Calculated properties

formula  symmetry  case  theory  result
HfPtNiZn  F-43m, #216  -  HSE06  mean density of states in a window of roughly ±0.2 eV centred on EF 0.443 states/eV per atom; mean Fermi speed 6.731 10⁵ m/s
MnIrTe  F-43m, #216  -  r²SCAN  mean density of states in a window of roughly ±0.2 eV centred on EF 0.438 states/eV per atom; mean Fermi speed 5.133 10⁵ m/s; spin polarization near the Fermi level 79.56 %; VRH shear modulus G 31.69 GPa; Hill Young's modulus EH 87.85 GPa; elastic constant C11 166.9 GPa
Cu2SiSe3  Imm2, #44  -  r²SCAN  mean density of states in a window of roughly ±0.2 eV centred on EF 0.073 states/eV per atom
Zr4AgGa  I422, #97  -2.4% uniaxial strain along [100]  r²SCAN  mean density of states in a window of roughly ±0.2 eV centred on EF 1.082 states/eV per atom; strain energy per atom 3.208 meV/atom; uniaxial stress σ (positive in tension) -1.696 GPa
ScHfTi2O4  P2/m, #10  on the lattice of ScHfTi2N4  HSE06  mean density of states in a window of roughly ±0.2 eV centred on EF 0.361 states/eV per atom
SrZn3  R-3m  -  HSE06  mean density of states in a window of roughly ±0.2 eV centred on EF 0.362 states/eV per atom; mean Fermi speed 7.960 10⁵ m/s
WPtHg  P4/nmm  on the lattice of WPtAg  HSE06  mean density of states in a window of roughly ±0.2 eV centred on EF 0.386 states/eV per atom
B2 NiMn  Pm-3m, #221  -  r2SCAN+rVV10  mean density of states in a window of roughly ±0.2 eV centred on EF 0.532 states/eV per atom; mean Fermi speed 4.686 10⁵ m/s; spin polarization near the Fermi level -42.29 %; maximum local spin moment 3.817 Bohr magnetons
InLiSn  F-43m, #216  -  r²SCAN  mean density of states in a window of roughly ±0.2 eV centred on EF 0.415 states/eV per atom; mean Fermi speed 11.42 10⁵ m/s; orientationally averaged unscreened plasma frequency 8.011 eV; ρ × λ (directional average) 9.388 10⁻¹⁶ Ω m²
Heusler TiPd2In  -  -  optB88-vdW  mean density of states in a window of roughly ±0.2 eV centred on EF 0.892 states/eV per atom; mean Fermi speed 2.965 10⁵ m/s
NaCl-type indium arsenide  -  on the lattice of InP  HSE06  mean density of states in a window of roughly ±0.2 eV centred on EF 0.424 states/eV per atom; mean Fermi speed 9.298 10⁵ m/s
Sr2Zn3  P-3m1, #164  -  r²SCAN  mean density of states in a window of roughly ±0.2 eV centred on EF 0.704 states/eV per atom; orientationally averaged unscreened plasma frequency 4.706 eV; in-plane Drude plasma frequency 5.280 eV; ρ × λ (directional average) 15.19 10⁻¹⁶ Ω m²; basal-plane ρλ 12.37 10⁻¹⁶ Ω m²; ρ0λ along c 27.83 10⁻¹⁶ Ω m²